Simulation summary

monoclinic Al2TeSeS3 [Cm] by LDA (remark: doubtful: it includes the strain energy of another functional's geometry) → mixing energy relative to Al2Te2S3 and Al2Se2S3 in the C2/m structure -3.145 meV per atom